{"formula": "CsTl", "sg": "I4/mmm, no. 139", "xc": "PBE", "formation energy [eV/atom]": -0.11}
{"formula": "vacancy-ordered double perovskite cesium titanium bromide", "xc": "PBE", "formation energy [eV/atom]": -1.54, "lab value": "formation enthalpy = -1553 kJ/mol, or -1.788 eV/atom"}
{"formula": "Sc2MgBe", "sg": "Fm-3m", "xc": "r2SCAN", "formation energy [eV/atom]": 0.06}
{"formula": "KPbFe2O3F3", "sg": "Pc, no. 7", "xc": "r2SCAN+U", "formation energy [eV/atom]": -2.17}
{"formula": "potassium trifluoroargentate(II)", "sg": "P2_1/c, no. 14", "xc": "r2SCAN", "formation energy [eV/atom]": -2.05}
{"formula": "LiCuBe", "sg": "P4/nmm", "xc": "r2SCAN", "formation energy [eV/atom]": -0.04}
{"formula": "TlSnCl3", "sg": "Pnma", "xc": "PBE", "formation energy [eV/atom]": -1.06}
{"formula": "CsAlH2", "sg": "Cmcm, no. 63", "xc": "HSE06", "formation energy [eV/atom]": -0.23}